{"formula": "C15b Ni4MgLa(110) slab", "case": "spin-paired calculation", "xc": "r²SCAN+rVV10", "electron work function [eV]": 3.7}
{"formula": "zirconium iron silicide ZrFe5Si3", "sg": "#11", "case": "(10-1) slab", "xc": "r2SCAN", "electron work function [eV]": 3.7}
{"formula": "zinc zirconium nitride ZnZr6N3", "sg": "#11", "case": "(20-1) slab", "xc": "r2SCAN", "electron work function [eV]": 4.0}
{"formula": "ReCoBe", "sg": "Imma", "case": "(103) surface", "xc": "r2SCAN", "electron work function [eV]": 4.9}
{"formula": "Ru2CaGeN(001) slab", "sg": "#63", "xc": "r2SCAN", "electron work function [eV]": 3.3}
{"formula": "Ca2In", "sg": "Pnma", "case": "(010) surface", "xc": "r2SCAN", "electron work function [eV]": 3.2}
{"formula": "Zr2NiAl3 intermetallic", "sg": "#166", "case": "(20-25) slab", "xc": "r2SCAN", "electron work function [eV]": 3.9}
{"formula": "thorium aluminum silicide Th2Al3Si", "sg": "#25", "case": "(110) slab", "xc": "r2SCAN", "electron work function [eV]": 3.8}
{"formula": "MnFeGa intermetallic", "sg": "#194", "case": "(10-12) slab", "xc": "r2SCAN", "electron work function [eV]": 4.3}
{"formula": "Fe6Co", "sg": "R-3m", "case": "(01-15) surface", "xc": "r2SCAN", "electron work function [eV]": 3.8}
{"formula": "WMo3 intermetallic", "sg": "#225", "case": "(221) slab", "xc": "r2SCAN", "electron work function [eV]": 4.1}
{"formula": "niobium iron phosphide Nb4FeP", "sg": "#124", "case": "(101) slab, spin-paired calculation", "xc": "PBEsol", "electron work function [eV]": 4.2}
{"formula": "D022 Pt3V(001) slab", "sg": "#139", "xc": "r2SCAN", "electron work function [eV]": 4.9}
{"formula": "Mn3Sn intermetallic", "sg": "#225", "case": "(331) slab", "xc": "r2SCAN", "electron work function [eV]": 4.1}
{"formula": "Fe2Ir intermetallic", "sg": "#63", "case": "(021) slab", "xc": "r2SCAN", "electron work function [eV]": 4.0}
{"formula": "zirconium titanium carbide Zr2TiC2", "sg": "#12", "case": "(131) slab", "xc": "r2SCAN", "electron work function [eV]": 3.5}